NH4BF4 (#216) was studied in r2SCAN+rVV10, where its theoretical minimum direct energy gap equals 8.02 eV. Na2Nb4O11 (P1) was studied in r2SCAN, where its ΔH_f equals -2.79 eV/atom. Rb3TbF6 (#146) was studied in r2SCAN, where its maximum electromechanical coupling coefficient k_t² equals 13.5 %, its maximum longitudinal piezoelectric strain coefficient equals 44.1 pC/N, its piezoelectric coefficient e_33 along the direction of its maximum equals 0.54 C m⁻², its maximum e31,f equals 0.52 C m⁻², its piezoelectric voltage coefficient g_33 along the direction of its maximum equals 429.1 mV m/N and its maximum piezoelectric energy-harvesting FOM (e31,f)²/(ε_0ε_r) equals 3.0 GPa. SrPd2Bi2 (#129) was studied in r2SCAN+rVV10, where its current spin polarization (I_maj − I_min)/(I_maj + I_min) equals 0.0 %, its rms Fermi velocity equals 5.68 10⁵ m/s, its smallest principal plasma frequency equals 2.28 eV, its resistivity scaling figure of merit ρ_0 × λ equals 19.5 10⁻¹⁶ Ω m², its ρ_0λ along the optimal transport axis equals 15.0 10⁻¹⁶ Ω m² and its ρ × λ (worst-case axis) equals 49.5 10⁻¹⁶ Ω m². Within DD-r2SCANH with spin-orbit coupling, PbSi2O5 (#5) is found to have a theoretical band-gap energy of 5.58 eV. CsLiZnS2 (#119) was studied in r2SCAN+rVV10, where its ΔH_f equals -1.36 eV/atom. Within r2SCAN, Sc2Ni4CdPb (#123) is found to have a cell volume per atom of 15.3 Å3/atom. Within r2SCAN+rVV10, Sr3Ni7Si4 (#194) is found to have a current spin polarization (I_maj − I_min)/(I_maj + I_min) of 0.0 %, an rms Fermi velocity of 5.79 10⁵ m/s, a smallest principal plasma frequency of 0.38 eV, a resistivity scaling figure of merit ρ_0 × λ of 11.9 10⁻¹⁶ Ω m², a ρ_0λ along the optimal transport axis of 7.9 10⁻¹⁶ Ω m² and an intraband plasma frequency maximised over crystal directions of 6.25 eV. Within r2SCAN, Au4HgPbSb2 (#6) is found to have a cell volume per atom of 24.9 Å3/atom. Within r2SCAN+rVV10, NaBBr4 (P21/m) (remark: without LO-TO splitting) is found to have a highest phonon wavenumber at q = 0 (without LO–TO splitting) of 614 cm-1. Within PBEsol, HfTi2C (Cmmm) is found to have a cell volume per atom of 15.2 Å3/atom. Within r2SCAN, NaNbO3 (R3c) is found to have a maximum electromechanical coupling coefficient k_t² of 36.9 %, a maximum longitudinal piezoelectric strain coefficient of 86.5 pC/N, a piezoelectric coefficient e_33 along the direction of its maximum of 5.73 C m⁻², a maximum e31,f of 7.41 C m⁻², a piezoelectric voltage coefficient g_33 along the direction of its maximum of 93.3 mV m/N and a maximum piezoelectric energy-harvesting FOM (e31,f)²/(ε_0ε_r) of 61.6 GPa. YCuOSe (#129) was studied in HSE06+D3, where its ΔH_f equals -2.23 eV/atom. LiCaP (#62) was studied in r2SCAN, of the electrons alone, at long wavelengths, where its birefringence equals 0.038 and its refractive index equals 2.701. In2IBr (#12) was studied in r2SCAN, of the electrons alone, where its refractive index equals 2.737 and its birefringence equals 0.217. Cu3Al5 (F-43m) was studied in r2SCAN, where its cell volume per atom equals 15.6 Å3/atom.